DFT results

Calculations on HfS2(0001) (P-3m1) deposited on 6H SiC(10-10), coincidence cell 3 with r²SCAN+rVV10 yield a shortest film–substrate distance of 1.86 Å.
With r²SCAN+rVV10, we obtain for Ta(110) (Im-3m) deposited on SnS2(0001) (P-3m1) a shortest film–substrate distance of 2.39 Å and an interface dipole barrier of -0.807 eV.